Computed values

Calculations on Fm-3m Pd(110) on Fm-3m CaS(100), fit 2 with r²SCAN+rVV10 with HSE06 band edges (remark: this method failed a lab check: a barrier's change between two metals on one substrate) yield an electron barrier height of 1.44 eV and a hole barrier height of 1.95 eV.

With r²SCAN+rVV10 with HSE06 band edges, we obtain for Fm-3m HfC(100) on Fm-3m CaO(100), fit 2 (remark: this method failed a lab check: a barrier's change between two metals on one substrate) an electron barrier height of 2.78 eV and a hole barrier height of 2.54 eV.

With r²SCAN+rVV10 with HSE06 band edges, we obtain for Pm-3m MgAg(100) on Fm-3m CdF2(111), fit 3 (remark: this method failed a lab check: a barrier's change between two metals on one substrate) an electron barrier height of 0.184 eV and a hole barrier height of 5.04 eV.

With r²SCAN with HSE06 band edges, we obtain for La on Ge(001) an electron barrier height of 0.216 eV and a hole barrier height of 0.436 eV.

With r²SCAN+rVV10 with HSE06 band edges, we obtain for a film of Pt(111) (Fm-3m) on GeO₂(100) (P4₂/mnm) (remark: this method failed a lab check: a barrier's change between two metals on one substrate) an electron barrier height of 0.621 eV and a hole barrier height of 3.13 eV.

With r²SCAN with HSE06 band edges, we obtain for Ga₂AsSb(110) contacted by Nb (remark: this method failed a lab check: a barrier's change between two contacts on one III–V crystal; this method failed a lab check: a barrier's change between two nitrides or other such compounds on Si or Ge) an electron barrier height of 0.0920 eV and a hole barrier height of 0.320 eV.

With r²SCAN+rVV10 with HSE06 band edges, we obtain for Ir(111) on HfSiO4(101) (zircon structure) an electron barrier height of 4.69 eV.

Calculations on a film of Ni₃B(010) (Pnma) on Na₂Te(111) (Fm-3m) with r²SCAN+rVV10 with HSE06 band edges (remark: this method failed a lab check: a barrier's change between two metals on one substrate) yield an electron barrier height of 0.472 eV and a hole barrier height of 2.25 eV.